| Crystal | Case | Functional | Remark | Quadrupole coupling C_Q of ¹⁷O [MHz] | Field-gradient asymmetry η |
|---|---|---|---|---|---|
| amorphous InGaZnO4 of low density (5.53 g/cm³) | O atom (bonded to 2 In and 1 Ga at 1.85 to 2.11 Å), defect-free, quenched sample 7 | DFT-r2SCAN | such values missed their lab check; a learned potential made the glass | 3.87 | 0.49 |